{"formula": "Sn₂Li₅", "sg": "R-3m", "xc": "r2SCAN+rVV10", "near-Fermi-level density of states (DOS, window half-width ≈ 0.4 eV) [states/eV per atom]": 0.153}
{"formula": "InAuSeTe", "sg": "R3m", "case": "(11-20) face, thickness t = 9.1 Å", "xc": "PBEsol+D3(BJ)", "electron affinity (EA) [eV]": 4.57}
{"formula": "SnPb₄Se₄Te", "sg": "R3m", "xc": "MACE-MPA-0 (machine-learned potential)", "remark": "without LO-TO splitting", "highest optical phonon frequency at Γ [cm⁻¹]": 160}
{"formula": "NiCoB", "sg": "Ima2", "xc": "PET-OMat-S (machine-learned potential)", "V/N [Å^3/atom]": 8.7}
{"formula": "SnCuO2", "sg": "P4mm", "case": "sheet, 1 layer", "xc": "r2SCAN+D3(BJ)-ATM", "N(E_F) [states/eV per atom]": 0.206}
{"formula": "hexagonal LaCl₃", "case": "(0001) face, thickness t = 10.8 Å", "xc": "DFT-PBEsol", "electron affinity (EA) [eV]": 2.95}
{"formula": "NiCoGeSi", "sg": "P2₁/m", "xc": "DFT (r2SCAN)", "formation energy per atom [eV per atom]": -0.31}
{"formula": "AgLaF₄", "sg": "R-3m", "case": "(11-20) face, thickness t = 8.3 Å", "xc": "HSE06@PBE", "computed bandgap energy [eV]": 4.59}
{"formula": "Hf₂Te₃S₃", "sg": "Pm", "xc": "PET-OMat-S (machine-learned potential)", "remark": "doubtful: it includes the strain energy of another functional's geometry", "formation energy per atom [eV per atom]": -0.84}
{"formula": "Ti₂CN", "sg": "P4/mmm", "xc": "DFT-PBE", "cell length a [Å]": 3.035, "cell parameter along the c axis [Å]": 4.291, "D_calc [g cm⁻³]": 5.116, "mean NN distance [Å]": 2.145, "closest atom–atom distance [Å]": 2.145}
{"formula": "Sr₃BaO₄", "sg": "Pm-3m", "xc": "MACE-MPA-0 (machine-learned potential)", "V/N [Å^3/atom]": 18.7}
{"formula": "CoAl", "sg": "R-3m", "xc": "DFT-PBEsol", "V/N [Å^3/atom]": 12.0}